DFT results

With PET-MAD-S 1.6 (machine-learned potential), we obtain for BaScCuSe3 (P21/m) an atomic volume of 25.2 A^3/atom.
With PET-OMat-S (machine-learned potential), we obtain for Ru4Pd2Ni2Si7Ge (Cm) an atomic volume of 13.8 A^3/atom.
With r²SCAN, we obtain for LaPtGeSi (P21/m) an atomic volume of 20.4 A^3/atom.
With PBEsol, we obtain for Cd2AlIn3O8 (R-3m) an atomic volume of 13.0 A^3/atom.
Calculations on Cs2K2CdAsP (R3m) with mBEEF yield an atomic volume of 43.2 A^3/atom.
With MACE-MPA-0 (machine-learned potential), we obtain for Ga6Sn (P4/nbm) an atomic volume of 20.5 A^3/atom.
Calculations on WMo4Ni (P-1) with SevenNet-l3i5 (machine-learned potential) yield an atomic volume of 15.3 A^3/atom.
With r²SCAN, we obtain for PbTe3 (P4/mmm) an atomic volume of 33.7 A^3/atom.
Calculations on Cs4Co2SeS3F2 (Cm) with PBEsol yield an atomic volume of 21.7 A^3/atom.
With EAM (force field), we obtain for Fe4Pd3Pt2 (Imm2) an atomic volume of 13.2 A^3/atom.
With HSE06, we obtain for Ta2VN3 (R32) an atomic volume of 10.0 A^3/atom.
With PET-OMat-S (machine-learned potential), we obtain for Zr6CN3 (C2) an atomic volume of 15.0 A^3/atom.
Calculations on CuBSSe (I212121) with r²SCAN yield an atomic volume of 15.4 A^3/atom.
With r2SCAN+rVV10, we obtain for La3Pt2NiIn3 (P-62m) an atomic volume of 23.1 A^3/atom.
With LDA, we obtain for Rb2TeBr4I2 (I4/m) an atomic volume of 32.8 A^3/atom.
With r2SCAN+rVV10, we obtain for InGaAl2P2SbAs (Cm) an atomic volume of 24.1 A^3/atom.